Compound, Functional, Spin moment of Eu [μB]
fluorite europium(II) fluoride, r2SCANh, 6.81